Computed values

- fluorinated anatase TiO2(001), with 4.7 terminal F per nm², recoil ejection of O from the surface, O recoil perpendicular to and away from the surface, site 1.90 Å below the outermost atom, 3 O–Ti surface bonds, cell area 1.28 nm², 0 K: r2SCAN+rVV10 on r2SCAN geometries (remark: not checked against measurements) neutral O removal energy at frozen geometry 8.72 eV
- unpassivated Ge(100) p(2×2) surface with buckled dimers, reaction MeOH → OMe* + H* (dissociative adsorption), surface supercell of 1.28 nm²: r2SCAN+rVV10 ZPE contribution to the surface reaction barrier Ea, referenced to the adsorbed reactant -0.19 eV, ZPE(TS) − ZPE(separated reactants) -0.11 eV, ΔZPE_ads before reaction 0.07 eV, zero-point energy correction to the reaction energy from the separated reactants to the product -0.05 eV
- α-cristobalite SiO2(101) with 4.9 single silanols per nm², band of the Hf-O stretch of O bonded to Hf and Zn (mixed with the motion of the slab's own bonds; one mode per cell) at the reacting site after the step Zn-O-H* + Hf(NMe2)4 → Zn-O-Hf(NMe2)3* + HNMe2 (earlier: ZnMe2 binds at O-H and loses Me as CH4, then H2O replaces the grafted group's Me with OH, releasing CH4), 1.6 nm² cell: rev-vdW-DF2 (remark: such values missed their lab check in r2SCAN+rVV10; the product may have lower forms; less sure, as it couples to atoms that were held) ω_harm 720 1/cm
- alpha-quartz GeO2 in P3121, Pt on Ge's site: HSE06 r_min(Pt–O), charge state q = -2 2.00 Å, Pt off-site displacement, q = -2 0.10 Å
- CoSi in P213, B20 structure, in shear on (001) along [010], other stresses relaxed: PBEsol (remark: not checked against measurements) critical engineering shear strain at the stress peak 16.6 %
- ZrO2(001) (monoclinic, hydroxylated, 7.5 bridging OH/nm²), band of the Zr-O stretch of OH bonded to two Zr (mixed with the bend of OH bonded to two Zr; one mode per cell) at the reacting site after the step O-H* + MoO2Cl2 → O-MoO2Cl* + HCl, simulation cell of 1.1 nm²: rev-vdW-DF2 (remark: such values missed their lab check in r2SCAN+rVV10; the product may have lower forms; less sure, as it couples to atoms that were held) ω_harm 496 1/cm
- reaction Ni(tmeda)Cl2* → Ni(CH3N(CH3)CH2CHN(CH3)CH3)Cl2* + H* on Al/Ni-terminated NiAl(110) precovered with 3.0 CH3CH(CH2)CH3 per nm², 1.64 nm² cell, tmeda: tetramethylethylenediamine: RPBE//rev-vdW-DF2 (remark: the layer rearranges into a higher form than its reference, and a lower one may exist; may be bound too weakly, as this method favours another spin; the reactant is unbound in this method, so this means little) intrinsic activation energy of the surface step, from the adsorbed reactant 3.67 eV
- amorphous InZnO_x (In/Zn = 2/1), O atom (bonded to 3 In; 2.13 Å from the defect) at an O vacancy holding one H (charge -1; as H on metal; the missing O was bonded to 4 In; nearest metals In at 2.0 Å, In at 2.2 Å, In at 2.3 Å, In at 2.6 Å and Zn at 3.5 Å): r2SCAN (remark: not checked against measurements; a learned potential made the glass; it may ionize in a larger cell; metals trap two of the electrons, and in HSE06 such forms are almost never as stable as charge +1; without the cell's charged background, about 0.2 eV higher per unit of positive charge; with the core hole its sign may differ) O 1s XPS binding energy shift (initial-state approximation) referenced to the mean of all O sites in the defect-free film -0.32 eV, defect-induced initial-state shift in the O 1s binding energy of the same atom -0.49 eV